Calculated properties

[r²SCAN+SOC] ordered W0.375Mo0.625 [Im-3m], neutral vacant Mo site (Va_{Mo}) (next to 8 Mo), W-rich limit, 32-atom supercell (remark: doubtful: it includes the strain energy of another functional's geometry): defect formation energy = 3.22 eV
[DFT-PBEsol] Ni [R-3m], neutral H interstitial, 27-atom cell, from the pure elements (remark: doubtful: it relaxed to a cell whose proportions differ from the given one's by over 8%): defect formation energy = -0.09 eV